Relaxed structures from a DFT study of these cases:
- an N vacancy with added F near the interface of Si3N4 on Si(001)
- an N vacancy near the interface of Si3N4 on Si(001)

They can include metastable forms and reference structures, such as a clean host or a free molecule. Learned potentials proposed many of the starting structures, and made any amorphous part.

A periodic cell (FH18N71Si163), relaxed in r2SCAN:
253
Lattice="11.5491 0 0 0 11.5491 0 0.5542 0.4135 28.1478" pbc="T T T"
N 11.375 5.042 0.049
Si 6.569 8.963 0.04
N 6.556 10.654 0.098
H 0.07 6.011 0.217
N 4.022 3.958 0.416
N 4.159 0.26 0.546
Si 9.705 0.474 0.793
Si 9.906 4.567 0.953
Si 9.713 8.48 0.97
Si 2.464 3.49 1.113
Si 5.623 3.813 1.179
Si 2.55 11.548 1.216
Si 2.817 7.742 1.323
Si 5.646 11.433 1.389
Si 5.215 7.844 1.54
Si 9.962 2.38 2.212
Si 2.123 5.678 2.337
Si 9.767 6.389 2.368
Si 5.881 5.81 2.498
Si 9.628 10.214 2.484
Si 5.987 1.934 2.558
Si 2.17 9.66 2.564
Si 2.267 1.831 2.683
Si 5.717 9.695 2.916
Si 8.03 2.164 3.721
Si 0.182 6.051 3.7
Si 0.202 2.148 3.782
Si 7.871 6.044 3.769
Si 0.103 9.884 3.765
Si 3.967 5.769 3.886
Si 4.145 1.931 4.045
Si 7.823 9.848 3.954
Si 3.845 9.735 4.216
Si 0.189 4.101 5.115
Si 7.933 4.073 5.122
Si 0.174 7.92 5.143
Si 0.173 0.221 5.197
Si 7.895 0.267 5.231
Si 7.854 7.88 5.244
Si 4.052 3.921 5.304
Si 3.958 7.699 5.322
Si 4.011 0.121 5.493
Si 9.834 4.042 6.525
Si 9.816 0.168 6.607
Si 2.07 4.014 6.574
Si 6.026 4.016 6.571
Si 2.029 7.831 6.622
Si 5.939 7.826 6.616
Si 9.816 7.843 6.557
Si 2.022 0.189 6.699
Si 6.017 0.173 6.697
Si 9.822 2.133 7.934
Si 9.825 5.929 7.947
Si 2.051 2.135 8.006
Si 5.989 2.131 7.998
Si 2.067 5.913 7.974
Si 5.98 5.912 7.976
Si 2.08 9.749 7.989
Si 5.987 9.742 8
Si 9.82 9.749 7.958
Si 4.024 2.13 9.319
Si 7.922 2.121 9.341
Si 4.022 5.927 9.306
Si 7.904 5.915 9.331
Si 4.03 9.746 9.332
Si 11.697 2.124 9.373
Si 11.723 5.903 9.355
Si 7.912 9.712 9.366
Si 11.727 9.717 9.368
Si 4.035 0.158 10.623
Si 7.927 11.703 10.638
Si 4.021 4.042 10.712
Si 7.905 4.034 10.746
Si 4.033 7.809 10.726
Si 11.727 11.692 10.651
Si 11.732 4.033 10.772
Si 7.899 7.779 10.764
Si 11.74 7.785 10.767
Si 5.979 11.704 11.943
Si 2.115 11.722 11.982
Si 9.832 11.653 12.026
Si 2.132 4.04 12.129
Si 5.941 4.041 12.079
Si 9.819 4.035 12.136
Si 9.821 7.738 12.147
Si 2.131 7.784 12.146
Si 5.945 7.776 12.124
Si 5.94 2.056 13.317
Si 2.089 9.813 13.34
Si 5.997 9.803 13.316
Si 9.874 2.042 13.351
Si 2.159 2.063 13.393
Si 9.795 9.715 13.389
Si 2.159 5.883 13.643
Si 5.928 5.87 13.606
Si 9.835 5.87 13.653
Si 7.894 1.969 14.566
Si 4.054 9.924 14.599
Si 11.795 2.037 14.731
Si 7.868 9.678 14.74
Si 11.724 9.749 14.711
Si 4.08 2.066 14.765
Si 7.852 5.81 14.996
Si 11.799 5.843 15.065
Si 4.057 5.868 15.139
Si 7.885 11.67 15.967
Si 7.961 3.683 16.116
Si 4.091 8.158 16.056
Si 4.033 11.719 16.147
Si 11.644 11.668 16.054
Si 11.81 7.944 16.226
Si 7.781 7.828 16.258
Si 11.855 3.763 16.353
Si 4.107 3.681 16.488
H 9.689 9.838 17.13
Si 9.709 0.571 17.371
Si 9.843 3.025 17.383
Si 9.777 8.363 17.351
Si 2.26 8.604 17.441
Si 1.999 11.645 17.407
Si 6.052 11.642 17.414
Si 6.212 3.162 17.622
Si 5.875 8.489 17.553
Si 2.166 3.095 17.874
N 6.091 10.097 18.252
N 2.035 10.152 18.332
H 1.335 5.604 18.414
N 1.759 1.468 18.487
N 6.277 1.511 18.465
N 2.598 7.422 18.653
N 5.513 7.358 18.831
N 6.587 4.303 18.928
F 10.26 6.049 18.884
H 6.244 6.66 18.948
H 6.857 10.096 18.946
N 9.697 3.74 19.006
N 3.932 5.049 19.389
N 1.094 5.529 19.409
Si 4.002 6.76 19.399
Si 10.445 8.299 19.573
Si 9.873 11.179 19.598
Si 8.124 4.024 19.688
Si 10.997 4.773 19.666
Si 1.149 7.394 19.658
N 11.07 9.932 19.696
Si 2.356 4.276 19.948
Si 1.194 10.141 19.886
Si 0.84 1.449 19.998
N 10.749 1.02 20.142
H 10.148 1.838 20.079
Si 5.292 4.284 20.141
Si 6.366 1.643 20.216
N 8.556 10.589 20.425
N 0.714 3.162 20.456
N 7.698 2.634 20.695
N 5.026 2.676 20.674
N 1.673 8.717 20.704
H 4.048 10.444 20.778
N 9.36 7.848 20.936
H 6.232 8.682 20.924
N 1.573 11.553 20.852
N 8.328 5.086 21.066
N 3.819 7.111 21.126
N 10.909 5.209 21.343
N 5.834 0.49 21.47
Si 8.426 9.342 21.525
N 5.603 5.129 21.611
H 6.358 5.802 21.628
N 2.87 4.407 21.675
Si 9.494 6.24 21.688
Si 3.043 8.505 21.666
N 6.654 9.135 21.736
N 3.908 10.181 21.765
Si 11.282 3.567 21.897
Si 8.285 3.625 21.981
Si 4.845 1.784 22.144
Si 4.063 5.686 22.121
N 9.814 2.851 22.289
Si 5.781 10.504 22.277
Si 2.574 11.492 22.267
N 3.145 1.561 22.359
H 11.579 8.809 22.432
Si 2.45 3.118 22.768
H 11.036 11.604 22.784
N 0.781 3.028 23.121
N 11.343 8.057 23.066
N 2.502 8.235 23.183
N 8.97 9.556 23.239
N 9.256 6.485 23.415
N 8.012 3.826 23.684
N 8.233 0.966 23.807
N 5.429 2.034 23.781
Si 9.143 2.431 23.819
N 4.147 5.964 23.842
Si 9.83 8.131 23.823
N 10.9 11.554 23.793
Si 1.166 7.52 23.884
N 2.127 10.875 23.861
N 1.372 5.861 23.986
N 6.067 10.82 23.974
Si 9.23 11.091 24.142
N 3.06 3.548 24.288
H 0.546 5.36 24.287
H 4.425 7.937 24.321
Si 6.603 0.906 24.407
Si 8.378 5.355 24.453
Si 2.69 9.303 24.482
Si 2.786 5.219 24.701
Si 11.972 2.776 24.769
N 7.005 6.304 24.84
N 4.337 8.848 24.759
Si 0.782 11.578 24.782
Si 5.444 5.666 24.937
N 10.276 2.54 25.019
Si 4.441 2.815 25.013
Si 5.61 9.792 25.307
N 1.421 8.437 25.372
N 1.275 1.53 25.508
N 10.11 8.413 25.559
N 5.203 4.165 25.722
N 11.947 4.132 25.817
N 8.806 10.857 25.83
N 9.107 4.917 25.982
N 11.886 10.733 26.145
N 6.583 1.036 26.152
Si 10.309 3.76 26.189
N 3.91 1.767 26.278
N 6.987 8.852 26.264
Si 11.656 9.05 26.274
Si 8.825 9.245 26.34
N 2.789 5.348 26.436
Si 6.741 7.08 26.397
N 5.155 6.543 26.506
N 4.758 10.63 26.496
Si 2.291 1.749 26.916
Si 8.006 0.409 27.006
Si 5.037 0.685 26.972
Si 4.423 5.081 27.016
H 4.109 10.064 27.027
Si 1.39 4.596 27.109
H 10.286 3.285 27.573
Si 8.565 5.096 27.649
N 7.757 6.591 27.649
Si 11.994 11.098 27.826
N 9.036 1.346 27.884
N 2.032 3.211 27.906
H 8.351 7.324 28.029
H 2.994 8.335 28.037
N 11.603 9.27 28.034
N 2.035 11.912 27.973
H 7.745 2.989 28.097
N 7.394 3.954 28.137
N 8.845 9.009 28.051

A periodic cell (FH18N71Si163), relaxed in r2SCAN:
253
Lattice="11.5491 0 0 0 11.5491 0 0.5542 0.4135 28.1478" pbc="T T T"
N 6.833 3.53 0.005
N 11.372 5.039 0.058
Si 6.56 8.956 0.057
N 6.549 10.646 0.113
H 0.071 6.006 0.231
N 4.015 3.954 0.423
N 4.155 0.254 0.557
Si 9.703 0.469 0.801
Si 9.905 4.561 0.962
Si 9.712 8.469 0.98
Si 2.458 3.487 1.122
Si 5.614 3.808 1.19
Si 2.547 11.544 1.231
Si 2.813 7.74 1.331
Si 5.64 11.43 1.404
Si 5.208 7.838 1.552
Si 9.963 2.377 2.219
Si 2.122 5.677 2.344
Si 9.766 6.384 2.375
Si 5.88 5.806 2.506
Si 9.63 10.21 2.489
Si 5.985 1.932 2.569
Si 2.17 9.656 2.576
Si 2.268 1.83 2.693
Si 5.717 9.691 2.926
Si 8.031 2.165 3.726
Si 0.184 6.055 3.706
Si 0.204 2.15 3.789
Si 7.871 6.045 3.775
Si 0.105 9.886 3.772
Si 3.966 5.771 3.893
Si 7.825 9.849 3.96
Si 4.145 1.933 4.055
Si 3.846 9.735 4.226
Si 0.193 4.106 5.118
Si 7.937 4.075 5.127
Si 0.178 7.924 5.149
Si 0.177 0.224 5.201
Si 7.899 0.27 5.235
Si 7.859 7.882 5.249
Si 4.056 3.925 5.309
Si 3.962 7.7 5.329
Si 4.015 0.122 5.5
Si 9.841 4.049 6.526
Si 9.822 0.173 6.609
Si 2.075 4.022 6.577
Si 6.031 4.023 6.574
Si 2.034 7.838 6.627
Si 5.945 7.832 6.62
Si 9.822 7.849 6.561
Si 2.026 0.194 6.702
Si 6.023 0.179 6.7
Si 9.834 2.14 7.931
Si 9.834 5.936 7.949
Si 2.058 2.143 8.004
Si 5.996 2.138 7.999
Si 2.074 5.92 7.977
Si 5.988 5.919 7.979
Si 5.996 9.749 8.003
Si 2.088 9.756 7.993
Si 9.829 9.756 7.961
Si 4.029 2.141 9.317
Si 7.935 2.134 9.333
Si 4.03 5.938 9.309
Si 7.915 5.925 9.331
Si 4.04 9.759 9.334
Si 11.708 2.134 9.372
Si 0.183 5.912 9.357
Si 0.188 9.727 9.371
Si 7.923 9.723 9.366
Si 4.045 0.173 10.623
Si 7.945 0.171 10.628
Si 7.919 4.042 10.742
Si 4.029 4.052 10.712
Si 4.044 7.823 10.727
Si 11.745 11.704 10.65
Si 11.745 4.042 10.771
Si 7.913 7.79 10.761
Si 11.753 7.795 10.768
Si 5.998 0.186 11.928
Si 2.129 0.184 11.989
Si 9.846 11.672 12.018
Si 9.834 4.046 12.132
Si 2.142 4.053 12.132
Si 5.955 4.052 12.069
Si 9.834 7.75 12.146
Si 2.144 7.796 12.148
Si 5.961 7.791 12.119
Si 5.956 2.076 13.32
Si 2.103 9.823 13.349
Si 6.019 9.835 13.287
Si 2.175 2.076 13.396
Si 9.893 2.057 13.351
Si 9.815 9.736 13.374
Si 2.173 5.899 13.645
Si 5.941 5.878 13.59
Si 9.857 5.88 13.648
Si 7.915 2.001 14.568
Si 4.09 9.944 14.578
Si 11.811 2.063 14.735
Si 7.887 9.715 14.711
Si 11.727 9.757 14.718
Si 4.096 2.09 14.771
Si 7.866 5.818 14.973
Si 4.083 5.868 15.129
Si 11.814 5.864 15.071
Si 4.164 8.16 16.006
Si 7.892 11.698 15.962
Si 7.988 3.711 16.128
Si 4.04 11.731 16.133
Si 11.667 11.687 16.052
Si 7.801 7.85 16.196
Si 11.846 7.959 16.245
Si 0.355 3.789 16.353
Si 4.117 3.695 16.508
H 9.666 9.854 17.069
Si 9.723 0.659 17.341
Si 9.757 8.381 17.336
Si 9.898 3.124 17.399
Si 2.358 8.605 17.385
Si 2.018 11.648 17.413
Si 6.05 11.652 17.399
Si 5.93 8.48 17.526
Si 6.233 3.181 17.625
Si 2.165 3.119 17.908
N 6.099 10.097 18.225
N 2.076 10.13 18.301
N 1.767 1.461 18.503
N 6.279 1.511 18.461
N 2.843 7.427 18.554
N 5.676 7.354 18.84
H 11.837 7.774 18.765
N 6.632 4.298 18.945
H 6.422 6.668 18.924
H 6.866 10.083 18.91
N 9.78 3.887 19.002
F 10.283 6.264 19.127
N 3.998 5.042 19.392
Si 4.16 6.743 19.381
Si 1.423 7.231 19.488
Si 9.95 11.231 19.511
N 1.149 5.551 19.566
Si 9.757 8.765 19.649
N 11.086 9.921 19.609
Si 8.183 4.036 19.686
Si 11.065 4.959 19.738
Si 1.208 10.046 19.831
Si 2.353 4.327 19.948
Si 0.874 1.422 20.029
H 10.168 1.848 20.128
N 10.748 1.017 20.202
Si 6.369 1.662 20.206
Si 5.333 4.288 20.163
N 8.721 10.175 20.213
N 0.783 3.095 20.528
N 1.663 8.594 20.615
N 7.758 2.592 20.655
N 5.061 2.683 20.696
H 4.028 10.441 20.763
N 1.564 11.47 20.832
H 6.215 8.729 20.915
N 9.227 7.814 21.039
N 8.322 5.054 21.095
N 3.888 7.111 21.112
N 10.88 5.168 21.446
N 5.851 0.484 21.468
N 5.635 5.12 21.644
Si 3.018 8.461 21.623
N 2.914 4.398 21.683
H 6.388 5.794 21.665
Si 9.479 6.19 21.745
N 6.605 9.174 21.749
Si 8.346 9.253 21.653
N 3.885 10.17 21.748
Si 11.292 3.521 21.902
Si 8.305 3.579 21.98
Si 4.847 1.78 22.146
Si 4.083 5.677 22.124
Si 2.559 11.47 22.248
N 3.144 1.538 22.334
N 9.821 2.79 22.302
Si 5.712 10.521 22.299
H 11.54 8.721 22.351
Si 2.447 3.109 22.748
H 11.024 11.594 22.808
N 0.783 3.011 23.147
N 11.313 8.041 23.064
N 2.473 8.232 23.147
N 8.942 9.561 23.279
N 9.236 6.474 23.462
N 8.024 3.801 23.686
N 8.225 0.949 23.826
N 5.422 2.023 23.788
Si 9.151 2.411 23.836
N 4.139 5.963 23.85
N 10.894 11.533 23.817
Si 1.149 7.503 23.862
Si 9.821 8.111 23.851
N 2.121 10.87 23.855
N 1.369 5.848 23.976
N 6.036 10.819 23.987
H 0.535 5.329 24.205
Si 9.229 11.096 24.189
N 3.055 3.531 24.283
H 4.405 7.918 24.325
Si 6.591 0.899 24.423
Si 8.363 5.326 24.477
Si 2.672 9.29 24.455
Si 2.777 5.201 24.695
N 4.319 8.841 24.741
Si 11.977 2.768 24.787
Si 0.789 11.57 24.793
Si 5.429 5.659 24.946
N 6.994 6.283 24.855
N 10.278 2.516 25.041
Si 4.429 2.807 25.019
N 1.408 8.422 25.35
Si 5.587 9.779 25.318
N 1.274 1.519 25.526
N 10.104 8.41 25.571
N 5.193 4.156 25.73
N 11.938 4.125 25.83
N 8.805 10.85 25.863
N 9.092 4.886 26.001
N 6.576 1.022 26.166
Si 10.306 3.74 26.208
N 11.9 10.718 26.154
N 3.906 1.757 26.288
N 6.978 8.842 26.271
Si 11.66 9.038 26.277
N 2.781 5.337 26.434
Si 6.732 7.067 26.409
Si 8.817 9.233 26.361
N 5.143 6.538 26.516
N 4.745 10.615 26.512
Si 2.288 1.742 26.931
Si 7.997 0.404 27.03
Si 5.028 0.673 26.984
Si 4.411 5.073 27.022
H 4.085 10.056 27.038
Si 1.384 4.592 27.115
H 10.295 3.275 27.595
Si 8.559 5.083 27.665
N 7.753 6.579 27.656
Si 11.994 11.089 27.834
N 9.026 1.345 27.901
N 2.028 3.207 27.916
H 8.338 7.311 28.049
H 2.991 8.337 28.045
N 11.598 9.258 28.038
N 2.032 11.906 27.989
H 7.739 2.979 28.117
N 8.835 8.996 28.068

A periodic cell (FH18N71Si163, charge +2), relaxed in r2SCAN:
253
Lattice="11.5491 0 0 0 11.5491 0 0.5542 0.4135 28.1478" pbc="T T T"
N 6.87 3.533 0.019
N 11.401 5.015 0.082
Si 6.582 8.958 0.068
N 6.566 10.647 0.129
H 0.112 5.977 0.266
N 4.048 3.939 0.49
N 4.17 0.215 0.587
Si 9.731 0.453 0.817
Si 9.934 4.54 0.983
Si 9.736 8.467 0.982
Si 2.488 3.454 1.157
Si 5.661 3.796 1.221
Si 2.556 11.515 1.239
Si 2.826 7.717 1.328
Si 5.658 11.414 1.431
Si 5.223 7.825 1.55
Si 9.984 2.36 2.228
Si 2.136 5.656 2.348
Si 9.779 6.378 2.375
Si 5.901 5.801 2.514
Si 9.647 10.197 2.497
Si 6.009 1.915 2.584
Si 2.175 9.628 2.575
Si 2.276 1.794 2.71
Si 5.731 9.667 2.938
Si 8.052 2.149 3.73
Si 0.195 6.04 3.7
Si 0.215 2.134 3.796
Si 7.887 6.037 3.775
Si 0.115 9.869 3.773
Si 3.98 5.757 3.892
Si 7.838 9.834 3.96
Si 4.159 1.917 4.058
Si 3.85 9.719 4.223
Si 0.197 4.094 5.113
Si 7.942 4.065 5.119
Si 0.181 7.908 5.14
Si 0.18 0.208 5.197
Si 7.907 0.256 5.229
Si 7.867 7.87 5.245
Si 4.058 3.911 5.305
Si 3.964 7.684 5.325
Si 4.019 0.106 5.496
Si 9.842 4.036 6.514
Si 9.825 7.835 6.548
Si 9.824 0.158 6.598
Si 2.075 4.01 6.567
Si 6.034 4.011 6.562
Si 2.032 7.823 6.615
Si 5.949 7.819 6.607
Si 2.026 0.182 6.691
Si 6.027 0.167 6.686
Si 9.825 2.127 7.912
Si 9.829 5.925 7.93
Si 9.824 9.743 7.94
Si 2.049 2.131 7.99
Si 5.99 2.125 7.981
Si 2.065 5.908 7.963
Si 5.983 5.907 7.963
Si 2.077 9.744 7.972
Si 5.992 9.74 7.981
Si 4.021 2.129 9.295
Si 7.927 2.121 9.313
Si 11.693 2.121 9.349
Si 4.022 5.931 9.285
Si 7.912 5.916 9.307
Si 11.719 5.902 9.337
Si 4.03 9.746 9.299
Si 7.918 9.711 9.338
Si 11.724 9.715 9.346
Si 7.927 0.157 10.603
Si 4.026 11.702 10.587
Si 11.717 11.691 10.621
Si 4.016 4.044 10.679
Si 7.908 4.031 10.712
Si 11.72 4.029 10.742
Si 4.026 7.821 10.693
Si 7.895 7.786 10.728
Si 11.73 7.788 10.739
Si 2.104 11.712 11.941
Si 5.975 11.7 11.891
Si 5.945 4.051 12.029
Si 9.826 11.645 12
Si 9.815 4.035 12.113
Si 2.119 4.051 12.083
Si 2.121 7.805 12.105
Si 5.941 7.793 12.077
Si 9.807 7.754 12.111
Si 5.951 2.058 13.243
Si 9.836 2.037 13.323
Si 2.161 2.066 13.324
Si 2.065 9.821 13.322
Si 5.997 9.814 13.274
Si 9.783 9.721 13.368
Si 5.919 5.886 13.535
Si 2.138 5.902 13.578
Si 9.805 5.889 13.602
Si 7.862 1.956 14.547
Si 4.051 9.931 14.541
Si 11.803 2 14.662
Si 4.088 2.062 14.673
Si 7.857 9.688 14.712
Si 11.698 9.755 14.709
Si 7.82 5.836 14.941
Si 4.044 5.896 15.039
Si 11.771 5.928 14.984
Si 4.083 8.148 15.97
Si 7.858 11.664 15.967
Si 7.846 3.71 16.054
Si 4.067 11.737 16.068
Si 11.649 11.68 16.054
Si 11.707 3.832 16.169
Si 7.748 7.834 16.219
Si 11.787 7.972 16.254
Si 4.125 3.725 16.362
H 9.624 9.853 17.097
Si 9.694 0.673 17.323
Si 2.048 3.031 17.313
Si 9.741 3.119 17.278
Si 2.068 11.659 17.332
Si 9.716 8.375 17.36
Si 2.303 8.591 17.384
Si 6.028 11.61 17.421
Si 5.826 8.428 17.497
Si 6.156 3.126 17.622
N 6.024 10.038 18.221
N 2.164 10.174 18.258
N 1.823 1.622 18.355
N 6.258 1.487 18.472
N 2.603 7.329 18.549
F 11.813 5.36 18.575
N 5.465 7.205 18.692
N 9.599 3.972 18.87
N 6.467 4.283 18.929
H 6.24 6.58 18.887
H 6.746 10.006 18.95
H 11.431 7.52 19.103
Si 3.991 6.684 19.392
N 3.718 4.924 19.469
N 11.193 10.044 19.535
Si 10.045 11.341 19.511
Si 1.252 7.387 19.616
Si 8.034 4.088 19.672
Si 11.018 4.506 19.676
Si 9.863 8.873 19.659
Si 1.327 10.199 19.808
Si 1.017 1.547 19.928
N 10.888 1.191 20.111
H 10.244 1.975 20.079
Si 6.376 1.654 20.24
Si 5.179 4.198 20.166
N 8.851 10.274 20.248
N 0.852 3.424 20.362
N 7.742 2.657 20.643
Si 2.322 4.749 20.554
N 1.674 8.766 20.597
N 5.005 2.611 20.693
N 1.708 11.652 20.745
N 1.63 6.285 20.823
H 4.043 10.258 20.886
N 8.298 5.117 21.047
N 9.262 7.867 20.976
H 6.16 8.665 21.063
N 10.831 5.189 21.23
N 4.085 7.08 21.162
H 6.481 5.679 21.461
N 6.02 0.561 21.556
N 5.702 5.043 21.581
Si 2.558 7.696 21.561
Si 8.372 9.315 21.64
Si 9.462 6.259 21.676
N 6.648 9.252 21.736
N 4.01 10.396 21.898
Si 8.299 3.643 21.966
Si 11.304 3.656 21.982
N 3.109 4.378 21.988
Si 4.906 1.778 22.213
N 9.851 2.889 22.28
Si 4.302 5.699 22.264
Si 5.715 10.576 22.33
Si 2.685 11.478 22.25
N 3.197 1.568 22.459
H 11.619 8.815 22.566
H 11.057 11.532 22.799
Si 2.555 3.077 22.96
N 0.841 3.049 23.12
N 2.43 8.041 23.144
N 11.316 7.987 23.067
N 8.982 9.577 23.264
N 9.248 6.472 23.405
N 8.041 3.828 23.668
N 8.258 0.973 23.83
N 5.473 2.069 23.846
Si 9.16 2.432 23.826
N 2.094 10.813 23.788
N 10.913 11.543 23.805
Si 9.825 8.119 23.853
N 4.251 5.946 23.954
Si 1.104 7.43 23.968
N 6.079 10.841 24.026
N 1.359 5.785 24.115
Si 9.252 11.11 24.198
H 4.47 7.922 24.252
Si 2.691 9.235 24.33
Si 6.625 0.905 24.461
N 3.069 3.528 24.488
Si 8.405 5.341 24.484
H 0.624 5.286 24.619
N 4.334 8.834 24.678
Si 12.012 2.75 24.794
Si 2.84 5.227 24.792
Si 0.815 11.536 24.775
N 7.055 6.296 24.907
N 10.313 2.538 25.001
Si 4.495 2.801 25.131
Si 5.516 5.644 25.07
N 1.424 8.438 25.345
Si 5.588 9.771 25.306
N 1.323 1.49 25.489
N 10.112 8.409 25.569
N 5.252 4.15 25.839
N 11.979 4.075 25.879
N 8.826 10.858 25.862
N 9.14 4.885 25.995
N 6.602 1.021 26.2
Si 10.331 3.719 26.221
N 11.9 10.723 26.151
N 3.949 1.708 26.329
N 7.007 8.847 26.283
Si 11.681 9.045 26.282
Si 8.834 9.243 26.368
N 2.822 5.379 26.522
Si 6.797 7.087 26.468
N 4.767 10.571 26.533
N 5.217 6.535 26.602
Si 2.323 1.712 26.932
Si 5.065 0.62 27.022
H 4.08 10.02 27.03
Si 8.023 0.402 27.052
Si 4.45 5.089 27.114
Si 1.431 4.569 27.164
H 10.276 3.22 27.589
Si 8.607 5.074 27.679
N 7.837 6.586 27.69
Si 12.011 11.08 27.836
N 9.062 1.336 27.913
N 2.08 3.177 27.925
H 3.004 8.313 28.043
N 11.622 9.252 28.038
N 2.05 11.884 27.987
H 7.765 2.978 28.118
H 8.424 7.31 28.09
N 8.862 9.017 28.074
